When adsorbed magnesocene on an adsorbate-free Pt(111) surface (associative (non-dissociative) adsorption at 0.94 nm⁻²) is calculated with r²SCAN+rVV10 (remark: partly dissociated, with a bond stretched by over 18%), the largest change in Mg–C bond distance upon adsorption is 2.118 Å, the largest-magnitude change in C-C bond length on adsorption (signed) is 0.090 Å and the largest change in C–H bond distance upon adsorption is 0.017 Å.